When orthorhombic Ta$_{11}$W (Cmmm) is calculated with DFT-LDA, the density of states N(E) averaged over approximately E$_{F}$ ± 0.4 eV is 1.236 states/eV per atom.

We ran r2SCAN meta-GGA on Rh2Pt3Cu2 (R3m) (at 16 GPa) and found that its unit-cell parameter a is 2.671 Å, its cell length c is 44.80 Å, its D$_{calc}$ is 16.52 g/cm3, its nearest-neighbor distance averaged over all atoms is 2.568 Å, its shortest Rh–neighbor distance in the first coordination shell is 2.542 Å and its longest Rh–X distance (X = first-shell neighbor) is 2.700 Å.

We ran r2SCAN meta-GGA on monoclinic TlZnI$_{3}$ (C2/m) and found that its photon energy at which the absorption coefficient reaches 10 μm⁻¹ is 3.607 eV, its spectral reflectance at 589 nm is 16.74 %, its n at 589 nm is 2.385, its k at 589 nm is 0.000, its n at 193 nm is 1.623 and its k at 193 nm is 1.254.

When tetragonal Hf$_{2}$CrZn (P4/mmm) (on the lattice of Ti2CrZn) is calculated with AM05, the density of states N(E) averaged over approximately E$_{F}$ ± 0.2 eV is 0.864 states/eV per atom and the avg. Fermi velocity v$_{F}$ is 3.489 10⁵ m/s.

When alpha-Mg$_{2}$C$_{3}$ (-1% biaxial strain in the (001) plane) is calculated with GGA-PBEsol (remark: doubtful), the harmonic mean of the directional hole effective masses is 1.278 m0.

When Hf4TeSe3 (C2) is calculated with GGA-PBEsol, the atomic volume is 19.8 A^3/atom.

We ran r²SCAN+D3(BJ) on Pd5SnTe2 (I4/mmm) (+1% biaxial strain in the (001) plane) and found that its computed band-gap energy is 0.00 eV.

When hexagonal AlB$_{2}$P$_{3}$ (P6$_{3}$mc) is calculated with sX-LDA, the computed lowest direct bandgap is 1.559 eV.

We ran DFT-LDA on trigonal Mn$_{2}$Ga$_{3}$ (P-3m1) (-2.4% biaxial strain in the (0001) plane) and found that its atomic volume is 13.3 A^3/atom.

When hexagonal Co$_{4}$RuNi (P-6m2) is calculated with DFT-LDA, the density of states N(E) averaged over approximately E$_{F}$ ± 0.2 eV is 1.049 states/eV per atom, the DOS spin polarization near E$_{F}$ is -30.31 %, the largest on-site spin moment is 1.602 Bohr magnetons, the magnetocrystalline anisotropy energy (MAE, easy axis positive) is -0.025 meV per atom, the K$_{u}$ is -0.374 MJ/m³ and the orbital moment m$_{orb}$ of the most strongly magnetic element is 0.059 Bohr magnetons.

When WS2 (Pa-3) is calculated with rev-vdW-DF2, the density of states N(E) averaged over approximately E$_{F}$ ± 0.4 eV is 1.030 states/eV per atom, the polycrystalline shear modulus in the Voigt-Reuss-Hill approximation is 58.98 GPa, the aggregate Young's modulus Y (VRH) is 156.9 GPa, the relative energy vs. the 2H polytype is 657.3 meV per atom, the Poisson's ratio from the Hill-averaged bulk and shear moduli is 0.330 and the polycrystalline longitudinal sound velocity is 5.382 km s⁻¹. In the lab, WS2 (P63/mmc) shows a Young's modulus of 302.4 GPa (monolayer).

When trigonal Zr$_{2}$VS$_{4}$Se$_{2}$ (P3m1) (at 6 GPa) is calculated with HSE06+D3(BJ), the density of states N(E) averaged over approximately E$_{F}$ ± 0.2 eV is 0.103 states/eV per atom, the DOS spin polarization near E$_{F}$ is 11.85 % and the largest on-site spin moment is 1.331 Bohr magnetons.

We ran GGA-PBEsol on tetragonal Fe$_{2}$Pd$_{3}$Au (P4/mmm) (spins alternating (100) planes) and found that its magnetization M is 0.00 μB per atom.

When SrRu2Ge2 (I4/mmm) is calculated with GGA-PBEsol, the C$_{33}$ is 120.6 GPa, the C$_{44}$ is 55.52 GPa, the Poisson's ratio from the Hill-averaged bulk and shear moduli is 0.247, the polycrystalline longitudinal sound velocity is 4.636 km s⁻¹, the polycrystalline shear wave velocity is 2.686 km s⁻¹ and the Debye temperature from elastic constants is 334.1 K.

We ran WC on orthorhombic K$_{2}$Ru$_{4}$As$_{3}$P (Amm2) and found that its density of states N(E) averaged over approximately E$_{F}$ ± 0.2 eV is 0.534 states/eV per atom.

We ran r2SCAN meta-GGA on rhombohedral V$_{2}$S$_{3}$ (R-3c) and found that its unit-cell parameter a is 5.687 Å, its cell length c is 16.67 Å, its D$_{calc}$ is 4.227 g/cm3 and its nearest-neighbor distance averaged over all atoms is 2.333 Å. When V2S3 (phase not stated) is measured, the density is 4.72 g/cm³ (294 K).

When hexagonal YI$_{3}$ (P6$_{3}$/m) (on the lattice of NpI3) is calculated with HSE06 hybrid DFT, the computed band-gap energy is 3.09 eV.

When orthorhombic HgGeSe (Pmn2$_{1}$) (+2.4% biaxial strain in the (001) plane) is calculated with r2SCAN meta-GGA (remark: doubtful: it relaxed to a cell whose proportions differ from the given one's by over 8%), the strain energy per atom is 3.083 meV per atom and the mean in-plane stress (negative in compression) is 0.807 GPa.

We ran MACE-MPA-0 (machine-learned potential) on hexagonal V$_{2}$CrB$_{6}$ (P6/mmm) and found that its lowest optical phonon frequency at Γ (imaginary shown as negative) is 213.1 cm⁻¹.

When Hg3Be2S5 (R3m) is calculated with r2SCAN meta-GGA, the electron band mass is 0.11 m0.

We ran DFT-LDA on trigonal Ga$_{3}$Al$_{3}$N$_{4}$As$_{2}$ (P3m1) (remark: doubtful: it includes the strain energy of another functional's geometry) and found that its enthalpy of formation is -0.63 eV atom⁻¹.

When monoclinic BaCrMoO$_{6}$ (Cm) (on the lattice of CaCrMoO6) is calculated with GGA-PBEsol, the density of states N(E) averaged over approximately E$_{F}$ ± 0.2 eV is 0.361 states/eV per atom, the DOS spin polarization near E$_{F}$ is 94.27 % and the largest on-site spin moment is 1.372 Bohr magnetons.

When hexagonal NpP (P6$_{3}$/mmc) is calculated with GGA-PBEsol, the lowest optical phonon frequency at Γ (imaginary shown as negative) is 84.38 cm⁻¹.

When orthorhombic WAs (Cmcm) (-3% biaxial strain in the (001) plane) is calculated with r2SCAN meta-GGA, the longest As–X distance (X = first-shell neighbor) is 2.885 Å and the lattice strain Δd/d$_{0}$ of the (001) planes is 3.783 %.